Mn3GeN in Cmcm, no. 63 was studied in r²SCAN, where its resistivity times mean free path along worst axis equals 34.3 ×10⁻¹⁶ Ω m².

beta-LaSc3(BO3)4 in R32 was studied in r²SCAN, where its hole mass (in the ab plane) equals 6.9 m_e and its hole mass (along c) equals 2.4 m_e.